Computed values

HSE06 run on HfSiO4 [I41/amd], Al on Si's site next to N on O's site, charge +3, spin 1/2, about C1 symmetry, nucleus: O with 1 Si at 1.63 Å and 2 Hf at 2.14 to 2.22 Å, 3.14 Å from the atom with the most spin finished: principal ¹⁷O hyperfine value (smallest in size) = -0.32 MHz, principal ¹⁷O hyperfine value (middle in size) = -0.38 MHz, principal ¹⁷O hyperfine value (largest in size) = -3.37 MHz, core-polarization part of the isotropic ¹⁷O hyperfine coupling = 0.64 MHz
HSE06 run on monoclinic HfO2 [P21/c], Si on Hf's site next to interstitial Cu, charge 0, spin 1/2, about C1 symmetry, nucleus: O with 1 Si at 1.64 Å and 2 Hf at 2.08 to 2.19 Å, 3.1 Å from the atom with the most spin finished: principal ¹⁷O hyperfine value (smallest in size) = -32.0 MHz, principal ¹⁷O hyperfine value (middle in size) = -33.1 MHz, principal ¹⁷O hyperfine value (largest in size) = -49.1 MHz, core-polarization part of the isotropic ¹⁷O hyperfine coupling = 3.33 MHz
HSE06 run on theta-aluminum(III) oxide, H–Mg complex (H_{i}–Mg_{Al}), charge -1, spin 1/2, on the Al site with 6 O at a mean 1.93 Å, about C1 symmetry, nucleus: O with 3 Al at 1.79 to 1.95 Å and 1 Mg at 2.07 Å, 2.3 Å from the atom with the most spin (remark: this charge is never the stable one) finished: principal ¹⁷O hyperfine value (smallest in size) = -24.9 MHz, principal ¹⁷O hyperfine value (middle in size) = -25.0 MHz, principal ¹⁷O hyperfine value (largest in size) = -41.4 MHz, core-polarization part of the isotropic ¹⁷O hyperfine coupling = 3.78 MHz
HSE06 run on ordered Hf0.5Zr0.5O2 [Pc, no. 7], substitutional Rh impurity at the Hf site (Rh_{Hf}), polar orthorhombic phase, Hf and Zr in alternate (001) planes, charge -2, spin 1/2, about C1 symmetry, nucleus: O with 1 Hf at 2.13 Å, 1 Rh at 2.13 Å and 2 Zr at 2.15 to 2.22 Å, 2.13 Å from the atom with the most spin finished: principal ¹⁷O hyperfine value (smallest in size) = -8.47 MHz, principal ¹⁷O hyperfine value (middle in size) = -8.73 MHz, principal ¹⁷O hyperfine value (largest in size) = -13.6 MHz, core-polarization part of the isotropic ¹⁷O hyperfine coupling = 0.53 MHz